| compound | space group | theory | bulk modulus K [GPa] |
|---|---|---|---|
| lanthanum gold bromide La4AuBr5 | C2/m, #12 | PET-OMat-S (machine-learned potential) | 18 |